DFT results

With DFT (PBE), we obtain for InGaNSb in P3m1 (remark: doubtful) a mean Fermi speed of 4.015 10⁵ m/s.

With DFT (PBE), we obtain for ZnSnS₂ in P4mm a mean Fermi speed of 4.197 10⁵ m/s.

Calculations on PbSiAs₂ in R3m with SCAN (remark: doubtful) yield a mean Fermi speed of 6.998 10⁵ m/s.

With r2SCAN+rVV10, we obtain for InGaNAs in P3m1 (remark: doubtful) a mean Fermi speed of 3.596 10⁵ m/s.

Calculations on MnPd in P-6m2 with DFT (PBEsol) (remark: not the ground state; doubtful) yield a mean Fermi speed of 4.967 10⁵ m/s.

When unstrained EuTe (NaCl type, Fm-3m) is measured, the ordered moment is 6.94 μB (for Eu, extrapolated to 0 K). With r2SCAN+D4, we obtain for EuTe in Fm3̄m (uniaxial strain ε = +2% along [111]) a mean Fermi speed of 1.684 10⁵ m/s and a maximum atom-resolved spin moment of 6.547 Bohr magnetons.

Calculations on TiN in P6₃/mmc (in the HfN lattice) with DFT (PBE) (remark: doubtful) yield a mean Fermi speed of 2.860 10⁵ m/s.

Calculations on BaBi₂Pb in P4/mmm with DFT (PBEsol) (remark: doubtful) yield a mean Fermi speed of 6.006 10⁵ m/s.

With TPSS, we obtain for PdIn in P3̄m1 (remark: doubtful) a mean Fermi speed of 5.969 10⁵ m/s.

Calculations on CoAl₃ in P4/mmm with DFT (PBE) (remark: doubtful) yield a mean Fermi speed of 5.760 10⁵ m/s.

With LDA+SOC, we obtain for NiSe in P4₂/mmc (uniaxial strain ε = +1.5% along [001]) a mean Fermi speed of 1.898 10⁵ m/s.

With SCAN, we obtain for Ta2ZnSn in Pmmm (+1.6% biaxial strain in the (001) plane, other dimensions held) (remark: doubtful) a mean Fermi speed of 4.664 10⁵ m/s.

Calculations on hcp V in P6₃/mmc with AM05 (remark: doubtful) yield a mean Fermi speed of 3.338 10⁵ m/s.

Calculations on W2CoNi in P4/mmm with LAK (remark: not the ground state; doubtful) yield a mean Fermi speed of 3.647 10⁵ m/s.

Calculations on CuAl₃ in P4/mmm with PW91 (remark: doubtful) yield a mean Fermi speed of 10.26 10⁵ m/s.

With LDA (VWN), we obtain for L10 NiCu a mean Fermi speed of 2.981 10⁵ m/s, a Drude plasma energy ħω_p averaged over directions of 5.893 eV, an intraband plasma frequency ωp (E ∥ ab) of 6.153 eV, a Drude ħω_p (c-axis component) of 5.336 eV, a (ρλ)_avg over directions of 6.601 10⁻¹⁶ Ω m² and a ρλ perpendicular to the c-axis of 5.872 10⁻¹⁶ Ω m².